Simulation summary

ordered In₀.₁₂₅Ga₀.₈₇₅Se (P-42m) was studied in AM05 (remark: doubtful: it includes the strain energy of another functional's geometry), where its formation energy equals -0.43 eV per atom.
β-Sn-type InSb(100) (14.5 Å film) was studied in PET-MAD-S 1.6 (machine-learned potential), where its surface energy equals 0.39 J/m².
Within DFT-LDA, wurtzite AlN(11-20) (P6₃mc) (7.8 Å film) is found to have a calculated smallest direct gap of 2.679 eV. Experiment gives bulk AlN (adamantine, P63mc) a band gap of 6.2 eV (300 K).
Within DFT (PBE), ReFe₃ (P6₃/mmc) is found to have a density of states within about 0.4 eV of the Fermi level of 1.050 states/eV per atom.
A neutral Ta-on-Li antisite defect (site 1 of 2) in Li₂TaNbO₆ (R3) (40-atom cell, from the pure elements) was studied in BLYP (remark: doubtful: it includes the strain energy of another functional's geometry), where its formation energy equals 3.42 eV.
Hf4PtCd (C2/m) was studied in PET-MAD-S 1.6 (machine-learned potential), where its shear modulus (Hill average) equals 44.02 GPa, its Young's modulus (Hill average) equals 117.7 GPa, its Poisson's ratio (Hill average) equals 0.337, its longitudinal speed of sound in a polycrystal equals 3.584 km/s, its transverse speed of sound in a polycrystal equals 1.778 km/s and its elastic Debye temperature equals 217.8 K.
Within r2SCAN meta-GGA, Ru₃Pt(100) (Imm2) (4.1 Å film) is found to have a mean distance to the nearest neighbour of 2.467 Å, a distance between the film's outermost nuclei of 2.875 Å and a shortest distance between two atoms of 2.366 Å.
Cd substituting for Ga in a sheet of InGa2Al3Te6 (1 in 6) was studied in DFT (PBE) (remark: doubtful), where its electron affinity equals 4.84 eV.
Within HSE06@PBE, ordered Sn₀.₅Si₀.₅O₂(010) (Cmmm) (9.8 Å film) is found to have an electron affinity of 5.44 eV.
Within r2SCANh, a neutral Sn-on-Ge antisite defect (site 3 of 3) in SnGe₃Si₂N₈ (Pm) (28-atom cell) is found to have a calculated widest gap near the Fermi level of 3.283 eV and a calculated gap between filled and empty levels of 3.283 eV.
B on the Be site in SiS2-type BeBr₂ (25% B) was studied in PBE+D3(BJ), where its lattice constant a equals 5.779 Å, its lattice constant b equals 9.894 Å, its lattice constant c equals 5.620 Å and its change in volume per atom equals 0.907 %.
Within HSE06@PBE, NaNO₂(010) (Imm2) (5.4 Å film) is found to have a calculated smallest direct gap of 4.472 eV. Measurements on bulk NaNO2 (Imm2) find an optical gap of 3.14 eV (293 K).